Computed values

CHGNet 0.3.0 (machine-learned potential) gives the (110) surface of FeSbO4 (I41md) (4.7 Å film) a surface energy σ of 0.8 J m-2.
revPBE gives the (101) surface of φ-AgIn2 (I4/mcm) (10.8 Å film) (remark: doubtful: it includes the strain energy of another functional's geometry) a surface energy σ of 0.3 J m-2.
PBEsol gives the wurtzite silver bromide (11-20) surface (thickness t = 17.4 Å) a surface energy σ of 0.1 J m-2.
PBE+D3 predicts that the AlB2N2P (100) surface (Imm2) (thickness t = 7.7 Å) (remark: doubtful: it includes the strain energy of another functional's geometry) has a surface energy σ of 1.5 J m-2.
PBE gives the SnGeO4 (100) surface (P-42_1m) (thickness t = 4.7 Å) a surface energy σ of 0.7 J m-2.
optB88-vdW predicts that the orthorhombic platinum silicide (001) surface (Pnma) (thickness t = 5.9 Å) (remark: doubtful: it includes the strain energy of another functional's geometry) has a surface energy σ of 1.6 J m-2.
CHGNet 0.3.0 (machine-learned potential) gives the (001) face of platinum (Pt) (Fm-3m) (thickness t = 15.6 Å) a surface energy σ of 1.3 J m-2. When Pt (Fm-3m) is measured, the mean surface energy is 2.28 J/m² (polycrystal).
revPBE gives the CuNiCo (110) surface (Imm2) (thickness t = 10.1 Å) (remark: doubtful: it includes the strain energy of another functional's geometry) a surface energy σ of 1.5 J m-2.
rigid-ion Morse (force field) predicts that the ZnMgO2 (11-20) surface (P3m1) (thickness t = 9.8 Å) has a surface energy σ of 1.3 J m-2.
r2SCAN+rVV10 gives the chalcopyrite SnBeAs2 (110) surface (thickness t = 11.9 Å) (remark: doubtful: it includes the strain energy of another functional's geometry) a surface energy σ of 1.0 J m-2.
LDA gives the Ti2ZrN3 (001) surface (Immm) (thickness t = 9.2 Å) (remark: doubtful: it includes the strain energy of another functional's geometry) a surface energy σ of 3.2 J m-2.
LDA predicts that the Tl2Ba (10-10) surface (P6_3/mmc) (thickness t = 4.5 Å) (remark: doubtful: it includes the strain energy of another functional's geometry) has a surface energy σ of 0.8 J m-2.